Calculated properties

Compound & Symmetry & Case & Method & Remark & Substitutional energy [eV] \\
\hline
rutile germanium(IV) oxide & - & ruthenium incorporated on the germanium sublattice (RuGe), site fraction 1/8 & r2SCAN & - & 2.16 \\
perovskite YGaO3 & Pnma & Sc substituting for Y, 1 in 8 & HSE06 & doubtful: it includes the strain energy of another functional's geometry & 0.62 \\
Ga$_4$Pd$_3$IrY$_2$ & P$\bar{4}$m2 & zinc incorporated on the gallium sublattice (ZnGa) (site 2 of 3), site fraction 1/12 & PET-MAD-S 1.6 (machine-learned potential) & - & 0.31 \\
Sc$_2$AsTe & R$\bar{3}$m & bromine incorporated on the tellurium sublattice (BrTe), site fraction 1/7 & MS-PBEl & doubtful: it includes the strain energy of another functional's geometry & 0.44 \\